We ran r2SCAN on HSE06 geometries on zinc at the silicon position in beta-silicon nitride (P63/m) (charge 0, spin 1, about Cs symmetry, nucleus: N with 2 Si at 1.74 to 1.75 Å and 1 Zn at 1.95 Å, with the most spin) (remark: in a test radical the isotropic part was over 25% off the all-electron value) and found that its isotropic part of the nitrogen-14 hyperfine tensor is 23.1 MHz and its axial part b of the ¹⁴N hyperfine interaction (A∥ = a_iso + 2b) is 16.9 MHz.

When nitrogen at the oxygen position in hafnium silicate (HfSiO4) (I41/amd) (charge +3, spin 1, about C1 symmetry, nucleus: N with 1 O at 1.29 Å and 2 Hf at 2.52 to 2.89 Å, part of the defect and with the most spin) is calculated with PBEsol on HSE06 geometries (remark: this charge is never the stable one; a lower, rearranged state exists), the isotropic part of the nitrogen-14 hyperfine tensor is 20.3 MHz, the axial part b of the ¹⁴N hyperfine interaction (A∥ = a_iso + 2b) is -19.6 MHz, the ¹⁴N nuclear quadrupole coupling constant is 2.71 MHz and the Voronoi atomic spin population ρ is 1.387 electrons.

When a vacancy of Ga in wurtzite GaN (P63mc) (charge -1, spin 1, about Cs symmetry, nucleus: N with 3 Ga at 1.86 to 1.87 Å, 3.48 Å from the atom with the most spin, mean of 2 alike) is calculated with HSE06, the isotropic part of the nitrogen-14 hyperfine tensor is 3.81 MHz, the axial part b of the ¹⁴N hyperfine interaction (A∥ = a_iso + 2b) is 1.59 MHz, the ¹⁴N nuclear quadrupole coupling constant is -1.88 MHz, the η_Q is 0.05, the Voronoi atomic spin population ρ is 0.064 electrons and the PAW-sphere s spin population of the atom is 0.004 electrons.

When interstitial C in wurtzite AlN (P63mc) (charge +1, spin 1/2, about Cs symmetry, nucleus: N with 4 Al at 1.85 to 1.91 Å, 3.68 Å from the atom with the most spin, mean of 2 alike) is calculated with HSE06, the isotropic part of the nitrogen-14 hyperfine tensor is 4.30 MHz, the axial part b of the ¹⁴N hyperfine interaction (A∥ = a_iso + 2b) is 0.81 MHz, the ¹⁴N nuclear quadrupole coupling constant is -0.41 MHz, the η_Q is 0.84, the Voronoi atomic spin population ρ is 0.014 electrons and the PAW-sphere s spin population of the atom is 0.002 electrons.

When a defect pair of carbon at a substitutional site and nitrogen at an interstitial site in diamond cubic silicon (Fd-3m) (charge 0, spin 1/2, about C1 symmetry, nucleus: N with 3 Si at 1.73 to 1.79 Å, part of the defect, 1.73 Å from the atom with the most spin) is calculated with r2SCAN on HSE06 geometries (remark: in a test radical the isotropic part was over 25% off the all-electron value), the isotropic part of the nitrogen-14 hyperfine tensor is 8.24 MHz and the axial part b of the ¹⁴N hyperfine interaction (A∥ = a_iso + 2b) is 0.91 MHz.

When a nitrogen vacancy in hexagonal boron nitride (at the measured lattice, charge 0, spin 1/2, about Cs symmetry, nucleus: N with 3 B at 1.44 to 1.48 Å, 2.81 Å from the atom with the most spin, mean of 2 alike) is calculated with HSE06, the isotropic part of the nitrogen-14 hyperfine tensor is -1.95 MHz, the axial part b of the ¹⁴N hyperfine interaction (A∥ = a_iso + 2b) is 0.26 MHz, the ¹⁴N nuclear quadrupole coupling constant is 0.88 MHz, the η_Q is 0.27, the Voronoi atomic spin population ρ is 0.004 electrons and the PAW-sphere s spin population of the atom is -0.001 electrons.

We ran DD-PBE0 on HSE06 geometries on a defect pair of nitrogen at the oxygen position and nitrogen at the oxygen position in monoclinic gallium oxide (charge +1, spin 1/2, on the O site with 3 Ga at a mean 1.87 Å and the O site with 3 Ga at a mean 1.87 Å, about C2h symmetry, nucleus: N with 1 N at 1.37 Å and 3 Ga at 1.97 to 2.30 Å, part of the defect and with the most spin, mean of 2 alike) (remark: this charge is never the stable one) and found that its isotropic part of the nitrogen-14 hyperfine tensor is 16.3 MHz, its axial part b of the ¹⁴N hyperfine interaction (A∥ = a_iso + 2b) is 20.3 MHz, its ¹⁴N nuclear quadrupole coupling constant is -3.82 MHz and its Voronoi atomic spin population ρ is 0.386 electrons.

We ran r2SCAN on HSE06 geometries on a defect pair of nitrogen at the oxygen position and nitrogen at the oxygen position in alpha-alumina (R-3c) (charge -1, spin 1/2, about C1 symmetry, nucleus: N with 4 Al at 1.87 to 1.99 Å, part of the defect and with the most spin) (remark: in a test radical the isotropic part was over 25% off the all-electron value) and found that its isotropic part of the nitrogen-14 hyperfine tensor is 38.1 MHz and its axial part b of the ¹⁴N hyperfine interaction (A∥ = a_iso + 2b) is 30.1 MHz.

When a defect pair of nitrogen at the oxygen position and copper at an interstitial site in alpha-quartz silica (charge +1, spin 1/2, about C1 symmetry, nucleus: N with 2 Si at 1.68 Å and 1 Cu at 1.82 Å, part of the defect, 1.82 Å from the atom with the most spin) is calculated with HSE06, the isotropic part of the nitrogen-14 hyperfine tensor is 6.91 MHz, the axial part b of the ¹⁴N hyperfine interaction (A∥ = a_iso + 2b) is 10.7 MHz, the ¹⁴N nuclear quadrupole coupling constant is -1.78 MHz, the η_Q is 0.72, the Voronoi atomic spin population ρ is 0.207 electrons and the PAW-sphere s spin population of the atom is 0.005 electrons.

When N on O's site in Si2N2O (Cmc21) (charge +1, spin 1, about Cs symmetry, nucleus: N with 3 Si at 1.69 to 1.74 Å, 2.79 Å from the atom with the most spin, mean of 2 alike) is calculated with PBEsol on HSE06 geometries (remark: HSE06, which gave the structure, may spread the hole too far), the isotropic part of the nitrogen-14 hyperfine tensor is 0.28 MHz, the axial part b of the ¹⁴N hyperfine interaction (A∥ = a_iso + 2b) is 1.78 MHz, the ¹⁴N nuclear quadrupole coupling constant is -1.50 MHz and the Voronoi atomic spin population ρ is 0.066 electrons.